First-principles data

r2SCAN+rVV10 run on RuCp2 adsorbed on fluorinated rutile GeO2(110), with 5.6 terminal F and 5.6 bridging F per nm², coverage 0.93 per nm², intact (remark: the gap nearly closes, so it's sensitive to the cell and method) finished: shortest adsorbate-surface H(ads)···F(surf) contact (non-bonded) = 2.41 Å, maximum adsorption-induced Ru–C bond length change = 0.013 Å